Computed values

formula; symmetry; theory; remark; net magnetization [Bohr magnetons per atom]
Li3TmNi8; R3m, No. 160; r2SCAN; 4f moments left out; 0.00
Lu3Os3Ga8Sb; Pm-3m; r²SCAN0; -; 0.00
Ti6InSb; Pm-3, No. 200; r2SCAN; -; 0.87
NaTlO; C2/m, No. 12; r2SCAN; -; 0.00